{"formula": "H/Si(111) at a coverage of one H on every top-layer Si atom", "case": "etch step (*Si)3Si(OH) + H2O(g) + NH3(g) → (*Si)2Si(OH)2 + *SiH + NH3(g) (H2O breaking the Si-Si back bond, with NH3 as the proton's relay), cell area 1.15 nm²", "xc": "HSE06-D3(BJ)//r2SCAN+rVV10 with a CCSD(T) cluster correction", "remark": "not checked against measurements", "E_coads (both molecules before reaction, negative when bound) [eV]": -0.87, "reaction energy from separated reactants to separated products [eV]": -0.13, "ΔE (separated reactants → adsorbed products) [eV]": -0.28, "desorption energy E_des of the volatile product [eV]": 0.16}
{"formula": "Al", "sg": "Fm-3m", "case": "La migration by the vacancy mechanism, on Al's site, paired with a vacancy of Al", "xc": "RPBE on r2SCAN geometries", "remark": "the same calculation in r2SCAN missed its lab check on differences between solutes", "activation energy of diffusion with equilibrium vacancies [eV]": 0.57, "extrinsic diffusion activation energy (fixed vacancy concentration) [eV]": 0.02}
{"formula": "amorphous In-Zn-O with In:Zn = 1:1", "case": "In atom (neighbours O at 2.11, 2.15, 2.26 and 2.28 Å; H at 1.76 Å; nearest metal Zn at 3.00 Å; 1.76 Å from the defect) at an O vacancy with one H 4.2 Å away (charge +1; as H on metal; the missing O was bonded to 3 In and 1 Zn; the metals nearest to the vacant site are In at 2.0 Å, In at 2.3 Å, In at 2.5 Å, Zn at 2.6 Å and Zn at 2.6 Å)", "xc": "DFT-r2SCAN", "remark": "such values missed their lab check, which had only other elements; a learned potential made the glass", "C_Q (e²qQ/h) of ¹¹⁵In [MHz]": -259, "EFG tensor asymmetry": 0.51}
{"formula": "amorphous Ga-Zn oxide (Ga:Zn = 1:2)", "case": "Zn atom (bonded to 4 O at 1.92 to 2.05 Å), defect-free, quenched sample 6", "xc": "LAK on r2SCAN geometries", "remark": "such values missed their lab check; a learned potential made the glass", "⁶⁷Zn quadrupole coupling constant (C_Q) [MHz]": -15.8}
{"formula": "amorphous indium gallium zinc oxide with an atomic ratio of In:Ga:Zn = 1:4:1", "case": "In atom (with a share of the trapped electrons; neighbours O at 2.08, 2.12, 2.18, 2.54 and 2.60 Å; nearest metal Ga at 3.01 Å; 1.94 Å from the defect) at an O vacancy (charge 0; the missing O was bonded to 1 In and 2 Ga; nearest metals Ga at 1.3 Å, In at 1.9 Å, Ga at 2.0 Å, Zn at 3.3 Å and Ga at 3.4 Å)", "xc": "r2SCAN ΔSCF", "remark": "not checked against measurements; a learned potential made the glass", "indium 3d core-level binding energy minus its mean value in the film without defects [eV]": -0.16}
{"formula": "the reaction SiH3Cl* → SiH3* + Cl* on Ru/Si-terminated CsCl-type RuSi(110) precovered with 13.4 O per nm²", "case": "0.97 nm² cell", "xc": "harmonic transition-state theory on optB88-vdW//rev-vdW-DF2", "remark": "the same calculation in rev-vdW-DF2 missed its lab check on clean surfaces' barriers; the surface itself rearranges; the layer rearranges into a lower form than its reference; it may split as it lands; the layer has a lower arrangement that the search missed; the barrier may be too high, as the path starts above the reactants' lowest state; counts from the reactant's rearranged layer; the top may be too high, as its layer is in a higher form than the reactant's; may include a further rebuilding of the surface", "decadic logarithm of the forward rate coefficient in s⁻¹ at 200 °C": -18.4, "decadic logarithm of the forward rate coefficient in s⁻¹ at 300 °C": -13.2, "decadic logarithm of the forward rate coefficient in s⁻¹ at 400 °C": -9.5}
{"formula": "ZrHCl3/D0_23-ZrAl3(110) (Al-terminated)", "xc": "RPBE//rev-vdW-DF2", "remark": "the same calculation in rev-vdW-DF2 missed its lab check", "formation energy, ΔE_form, using solid Zr, HCl gas and H2 gas as references [eV]": -5.40}
{"formula": "titanium silicide Ti5Si3", "sg": "No. 193", "case": "interstitial C diffusion, at the highest-energy saddle point for 3D diffusion, C coordinated by 2 Si and 3 Ti", "xc": "DFT-r2SCAN", "Bader charge on C [e]": -2.18, "Bader atomic volume of carbon [Å3]": 12.9}
{"formula": "amorphous indium gallium zinc oxide with an atomic ratio of In:Ga:Zn = 1:2:1", "case": "O atom (bonded to 1 In, 1 Ga and 2 Zn; to 1 In, 1 Ga and 1 Zn without the defect; 3.91 Å from the defect) at an O vacancy holding two H (charge 0; as two H on metals; the missing O was bonded to 2 Ga and 1 Zn; nearest metals Ga at 1.7 Å, Zn at 2.6 Å, Ga at 2.6 Å, Ga at 3.1 Å and Ga at 3.1 Å)", "xc": "HSE06 on r2SCAN geometries", "remark": "such values missed their lab check; a learned potential made the glass; includes a lasting rearrangement of the glass", "¹⁷O NMR quadrupolar coupling parameter C_Q [MHz]": 4.57}
{"formula": "β-Si3N4", "sg": "No. 176", "case": "Tc atom occupying a Si lattice site (TcSi), N↑ − N↓ equivalent to 2 μB at q = +1 and 1 μB at q = 0", "xc": "DD-r2SCAN + one-dimensional multiphonon theory with HSE06 coupling", "remark": "such values missed their lab check badly, and real capture can be far faster", "hole capture cross section by direct multiphonon emission at 300 K for the defect in charge state 0 [cm²]": 5.6e-22}
{"formula": "Sn at the Σ3 (112)[1-10] symmetric tilt grain boundary in fcc Rh", "case": "substituting for Rh, 5.65 solute atoms per nm²", "xc": "PBEsol + Landauer transport", "remark": "the same calculation in r2SCAN missed its lab check on pure metals' clean boundaries; may not be converged", "change in specific resistance relative to the clean grain boundary [fΩ m²]": 0.296, "ASR (area-specific resistance) [fΩ m²]": 0.681, "mean electron reflectance [%]": 61.0, "area-normalized Landauer conductance [×10¹⁵ S/m²]": 0.8959}
{"formula": "rock salt MgO", "case": "Ti-B pair (TiMg–BMg), charge +3, Cs symmetry, local vibrational mode: the 3rd highest of 4, mostly of atoms other than the defect's B", "xc": "HSE06 at r2SCAN's lattice", "remark": "its lab check passed, but had no case like this", "wave number within the harmonic approximation [cm-1]": 881}
{"formula": "the reaction Si3H8* → SiH3SiH2* + SiH3* on Si-terminated NiSi2(111) precovered with 8.7 Cl per nm²", "case": "1.15 nm² cell", "xc": "harmonic transition-state theory on rev-vdW-DF2", "remark": "this method missed its lab check on clean surfaces' barriers; the surface itself rearranges; the layer rearranges into a higher form than its reference, and a lower one may exist; an adsorbed state may be short-lived; no saddle, and the path may rise further", "log10(k_rev/s⁻¹) at 300 °C, per site at unit coverages": 4.2}
{"formula": "Al0.25Ga0.75N with Si3N4 films on its polar faces", "case": "N atom (bonded to 4 Si at 1.73 to 1.93 Å; 5.0 Å from the defect's centre; 5.5 Å into the amorphous Si3N4 from the interface at the metal face (0001) of Al0.25Ga0.75N) at an N vacancy (charge +3; 3.7 Å into the amorphous Si3N4 from the interface at the N face (000-1) of Al0.25Ga0.75N) in a stack", "xc": "r2SCAN ΔSCF on HSE06 geometries", "remark": "atoms' shifts narrowly missed their lab check; one small model of the interface; includes a wider rearrangement of the stack; atoms move off their sites; a bond of the stack has broken", "N 1s core-level shift relative to the same atom in the defect-free structure [eV]": 2.50}
{"formula": "amorphous SiO2 with 1.4 free OH per nm²", "case": "etch step (*O)2Si(OH)2 + H2O(g) → (*O)Si(OH)3 + *OH (H2O breaking the Si-O back bond, with a neighbouring group of the surface as the proton's relay; once the site has reacted with 1 H2O), at the Si that starts bonded to O at 1.61, O at 1.62, O at 1.63 and O at 1.63 Å, whose 1.63 Å bond breaks, 1.45 nm² cell", "xc": "transition-state theory on HSE06-D3(BJ)//r2SCAN+rVV10 with a ωB97M-V cluster correction", "remark": "r2SCAN+rVV10 missed its lab check on barriers; one patch of a glass that a learned potential made; one site of one small amorphous model; the surface is metastable, as it has a lower form", "log10 of the rate of passage through the TS in s⁻¹ per free site from the gas-phase reactant at 1 Torr and 25 °C": -33.5, "log10 of the rate of passage through the TS in s⁻¹ per free site from the gas-phase reactant at 1 Torr and 250 °C": -18.3, "log10 of the rate of passage through the TS in s⁻¹ per free site from the gas-phase reactant at 1 Torr and 600 °C": -10.2, "log₁₀[k(25 °C)/s⁻¹] for reaction from the adsorbed complex": -30.7, "log₁₀[k(250 °C)/s⁻¹] for reaction from the adsorbed complex": -11.9, "log₁₀[k(600 °C)/s⁻¹] for reaction from the adsorbed complex": -2.0}
{"formula": "substitutional Au on the Ta site in amorphous Ta40W35Si25", "case": "unweighted average over sites", "xc": "PBEsol on r2SCAN geometries", "remark": "not checked against measurements; a learned potential made the glass; only 1 site gave a value; sites were chosen for an easy hop of the host's atom", "E_bind to an adjacent Ta vacancy (> 0 for attraction) [eV]": 0.17, "vacancy-mediated migration barrier into an adjacent Ta vacancy [eV]": 0.48, "activation energy of the vacancy hop relative to that of Ta itself (difference in barriers minus vacancy binding) [eV]": -0.10}
{"formula": "exchange reaction MoBr4(g) + Al(CH3)3(g) → Mo(CH3)Br3(g) + Al(CH3)2Br(g)", "xc": "ωB97M-V//ωB97X-D3(BJ)", "remark": "not checked against measurements", "molar reaction enthalpy ΔrH at T = 298 K [kJ mol⁻¹]": -54.8, "ΔrG(100 °C, 1 bar) [kJ mol⁻¹]": -62.4, "ΔrG(200 °C, 1 bar) [kJ mol⁻¹]": -65.2, "ΔrG(300 °C, 1 bar) [kJ mol⁻¹]": -68.2, "ΔrG(400 °C, 1 bar) [kJ mol⁻¹]": -71.4}
{"formula": "amorphous Ga-Zn oxide (Ga:Zn = 2:1)", "case": "O atom (bonded to 2 Ga and 1 Zn; 3.29 Å from the defect) at an O vacancy (charge 0; the missing O was bonded to 2 Ga and 1 Zn; nearest metals Zn at 1.5 Å, Ga at 1.6 Å, Ga at 1.8 Å, Ga at 3.1 Å and Ga at 3.3 Å)", "xc": "HSE06 on r2SCAN geometries", "remark": "such values missed their lab check; a learned potential made the glass", "¹⁷O NMR quadrupolar coupling parameter C_Q [MHz]": -4.53}
{"formula": "clean Ir(111) surface", "case": "N atom (in C2H6N; bonded to 2 C, and to Ir of the surface) of the adsorbed product of the step Ti(NMe2)3* → Ti(NMe2)2* + NMe2* (earlier: Ti(NMe2)4 dissociates at its bond to NMe2), adsorbed at a surface density of 0.98 × 10¹⁴ per cm²", "xc": "PBEsol ΔSCF on r2SCAN+rVV10 geometries", "remark": "its lab check passed, but had no case like this; the product may have lower forms", "N 1s BE (vs. EF, one-point calibration to experiment) [eV]": 397.64}
{"formula": "CHCHCCHCHC* fragmentation step giving CHCCHCHC* + CH* on an Pt(111) slab", "xc": "optB88-vdW//rev-vdW-DF2", "remark": "the same calculation in rev-vdW-DF2 missed its lab check", "reaction barrier measured from the adsorbed reactant [eV]": 1.14}
{"formula": "otherwise chlorine-covered germanium (001)-(2×1) surface", "case": "reaction SiH3Cl(g) → SiH3* + Cl* (dissociative adsorption) at the two atoms of one dimer (bare Ge and bare Ge), 2.56 nm² supercell", "xc": "HSE06-D3(BJ)//r2SCAN+rVV10", "remark": "r2SCAN+rVV10 missed its lab check on barriers", "activation energy from the adsorbed state [eV]": 0.60, "ETS − E(separated reactants) [eV]": -0.24, "reverse activation barrier Ea(rev) [eV]": 1.46}
{"formula": "polar orthorhombic (Pca21) ZrO2 with Y on 3.12% of the cation sites and Cl on 1.56% of the anion sites", "case": "stress-free, one quasi-random Zr31YO63Cl cell, uniform polarization reversal with oxygen crossing the cation planes, through Pbcm", "xc": "r2SCAN+rVV10", "remark": "not checked against measurements", "switching barrier Eb [meV per formula unit]": 123.3, "relative energy of the reversed state (initial state = 0, dopants not redistributed) [meV per formula unit]": 5.2, "spontaneous polarization Ps (half the switched charge along c) [μC/cm²]": 64.4}
{"formula": "interstitial H in amorphous In-W-Zn-O with an In:W:Zn atomic ratio of 3:1:2", "xc": "DFT-r2SCAN", "remark": "a learned potential made the glass; not checked against measurements; in r2SCAN it would probably ionise first at some sites", "spread (1σ) over sites in the smallest single-hop diffusion barrier of H among the cations, charge state -1 [eV]": 0.33}
{"formula": "formation of the [Cd(C6H4O2)(OH)(H2O)2]⁻ anion by H⁺ release from aqueous [Cd(C6H4O2)(H2O)3]", "case": "ligand, in any protonation state: catecholate", "xc": "r2SCAN-D4/SMD//B3LYP-D4 with 12 explicit outer waters", "remark": "the same calculation in ωB97M-V/SMD missed its lab check; the method's mean absolute error on like measurements is 2.6 log units", "acid dissociation exponent at 25 °C": 8.8}
{"formula": "amorphous In-Zn oxide (In:Zn = 1:5)", "case": "Zn atom (bonded to 5 O; 3.95 Å from the defect) at an O vacancy holding one H (charge -1; as H on metal; the missing O was bonded to 1 In and 3 Zn; nearest metals Zn at 1.9 Å, Zn at 2.0 Å, Zn at 2.1 Å, In at 2.6 Å and Zn at 3.1 Å)", "xc": "HSE06 on r2SCAN geometries", "remark": "such values missed their lab check; a learned potential made the glass; metals trap two of the electrons, and in HSE06 such forms are almost never as stable as charge +1", "⁶⁷Zn quadrupole coupling constant (C_Q) [MHz]": 19.1}
{"formula": "Y solute at the Σ11 (332)/[1-10] symmetrical tilt grain boundary of bcc Mo", "case": "one impurity atom per 0.93 nm²", "xc": "RPBE", "remark": "the same calculation in r2SCAN missed its lab check", "minimum segregation energy over all sites, relative to a substitutional site in bulk Mo (negative if bound) [eV]": -1.42}
{"formula": "adsorption system of MoCl5 on hydroxylated HfO2(001) (monoclinic phase), 7.6 bridging OH nm^-2", "case": "0.95 intact molecules per nm²", "xc": "RPBE-D3//r2SCAN+rVV10", "remark": "not checked against measurements; at best metastable, as a reacted form is lower in r2SCAN+rVV10", "energy of adsorption, negative when adsorption is favorable [eV]": -1.48}
{"formula": "unpassivated NiO(100) surface", "case": "reaction NiCl2(NH3)* + NH3(g) → NiCl2(NH3)2* at a top Ni atom (originally bonded to 5 O), 1.38 nm² supercell", "xc": "RPBE//r2SCAN+rVV10", "remark": "not checked against measurements", "energy change on ligand uptake [eV]": -0.16}
{"formula": "organosilicate glass (SiCOH) with CH2 as a quarter of its bridges (modelled as Si32C16O48H32)", "case": "reaction Si-O + CH3OH → Si-OCH3 + H-O of one molecule with one Si-O bond, at one 1.63 Å bond picked for a low transition state, with the attacked Si bonded to 4 O, and the leaving O to 2 Si at an angle of 134° to the bond", "xc": "r2SCAN on r2SCAN+rVV10 geometries", "remark": "the same calculation in r2SCAN+rVV10 missed its lab check on reaction energies; the glass is a bond-switching model", "reaction energy relative to the gas-phase molecule and the pristine glass (negative = exothermic) [eV]": 0.20}
{"formula": "Si-N bond scission by aqueous HF in Si(OH)3-NHSiH3 (a model cluster for Si3N4)", "case": "1 M etchant, 6 more waters treated explicitly, associative channel", "xc": "r2SCAN-D4/SMD//B3LYP-D4", "remark": "this method missed its lab check; the change with temperature is unreliable; ωB97M-V's Si-N barriers are far below those from measured etch rates", "log10 of the pseudo-first-order Eyring rate constant per bond in s⁻¹ at 80 °C and 1 mol/L etchant": 5.1}
{"formula": "clean AlAs(110)", "case": "reaction Si2H6(g) → SiH3* + SiH3* (dissociative adsorption; SiH3 goes to the Al atom and SiH3 to the As atom) at two bonded surface atoms (bare Al and bare As), 1.36 nm² cell", "xc": "r2SCAN+rVV10", "remark": "not checked against measurements", "initial-state adsorption energy ΔE_ads (negative if energetically favourable) [eV]": -0.78, "E(product) − E(separated reactants) [eV]": -0.98}
{"formula": "Zn2SnO4", "sg": "P4122", "case": "Pd on Zn's site, on the 4a site with 6 O neighbours at a mean 2.13 Å", "xc": "G0W0 from r2SCAN + r2SCAN relaxation energies", "remark": "less sure for a partly filled d or f shell; the host's gap may be too narrow; a doubtful quasiparticle; not converged with the cell's size; not checked against measurements", "(+1/0) donor level above the valence band [eV]": 3.07}